cyclo[C(C(CH)(CH3))CHCHC(CH2)CHCH]* + O* → cyclo[C(C(C)(CH3))CHCHC(CH2)CHCH]* + OH* on Ru(0001) by rev-vdW-DF2 => breaking C-H bond distance at the TS 1.49 Å, TS H···O distance (bond formation) 1.26 Å, ν_imag of the transition state (magnitude, slab frozen) 1571 cm⁻¹, q_Bader(ads) at the TS -1.52 e, ZPE correction to Ea,fwd -0.11 eV
the reaction CH3C(C)CH3* → CH3C(C)CH2* + H* on Si-terminated Mo5Si3(110) by rev-vdW-DF2 => breaking C-H bond distance at the TS 1.68 Å, ν_imag of the transition state (magnitude, slab frozen) 828 cm⁻¹, q_Bader(ads) at the TS -1.44 e, ZPE correction to Ea,fwd -0.19 eV